First-principles data

the aqueous conversion of [Co(H2PO2)(H2O)5]⁺ (octahedral, quartet, ligand bound by 1 O) to [Co(H2PO2)(H2O)4]⁺ (trigonal bipyramidal, quartet, ligand bound by 1 O), balanced by liquid water; ligand, in any protonation state: hypophosphite / r2SCAN-D4/SMD//B3LYP-D4 with no outer waters (remark: not checked against measurements) / standard Gibbs energy change at 25 °C 23.1 kJ mol⁻¹